Simulation summary

1. trigonal ZnSb₂Te₄ (P3̄m1): HSEsol calculated direct band gap 0.61 eV, calculated band gap including spin-orbit coupling 0.20 eV, density ρ 6.28 g/cm3, energy above the convex hull of competing phases 33 meV atom⁻¹